## C on O's site with added H near the interface of amorphous SiO2 on amorphous InGaZnO4, 1.7 Å into the amorphous InGaZnO4 from interface 1
DFT-HSE06 results
remark: one site in one model; includes a wider rearrangement of the stack; an unsure charge correction; its depth differs with its charge; the passivant doesn't stay bonded at the defect; a nearby site is lower; a lower state of another sort isn't counted; not checked against measurements
Eb (positive if bound) vs. interstitial H 6.0 Å into amorphous InGaZnO4, EF at the valence band maximum of amorphous InGaZnO4: -0.07 eV
H binding energy relative to interstitial H 6.0 Å into a-InGaZnO4, positive if bound, EF at midgap of a-InGaZnO4: -0.07 eV
Eb (positive if bound) vs. interstitial H 6.0 Å into amorphous InGaZnO4, EF at the conduction band minimum of amorphous InGaZnO4: -0.07 eV